VWNb2O8 in No. 35, neutral vacant oxygen site (Va_O) (site 1 of 4), 24-atom cell, μ_i = μ_i(pure element) by DFT-PBEsol (remark: not the ground state) -> formation energy 5.81 eV
SnSi5Ge6 in No. 8, neutral vacant silicon site (Va_Si) (site 2 of 5), 36-atom cell, μ_i = μ_i(pure element) by PET-OMat-S (machine-learned potential) -> formation energy 2.58 eV
Al3Cu2 in No. 164, neutral carbon interstitial (C_i), in the aluminum-rich limit, using a cell of 30 atoms by DFT-PBE -> formation energy 2.08 eV
ZnHf3N in No. 63, neutral zinc self-interstitial (Zn_i), 30-atom cell, μ_i = μ_i(pure element) by PET-MAD-S 1.6 (machine-learned potential) -> formation energy 2.85 eV